Compound & System & Theory & Remark & co-adsorption energy, both molecules, before reaction (negative = bound) [eV] & Overall reaction energy ΔE (isolated reactants → isolated products) [eV] & Reaction energy from separated reactants to separated products at the most favorable site found [eV] & Energy change on going from infinitely separated reactants to surface-bound products, before any desorb [eV] & Combined desorption energy of both gaseous products [eV] \\
\hline
β-Si$_{3}$N$_{4}$(0001) surface with 6.0 NH$_{2}$/nm² and 6.0 NH/nm² & reaction N-Zr(C5H5)(NMe2)2* + NH3 + NH3 → N-Zr(C5H5)(NH2)(NMe2)* + HNMe2 + NH3 (co-reactant's ligand exchange; following N-H* + ZrCp(NMe2)3 → N-Zr(C5H5)(NMe2)2* + HNMe2; the grafted Zr is bonded to one NH of the surface), 1.50 nm² supercell & rev-vdW-DF2//r2SCAN+rVV10 & not checked against measurements & -0.58 & 0.23 & -0.06 & -0.29 & 0.52 \\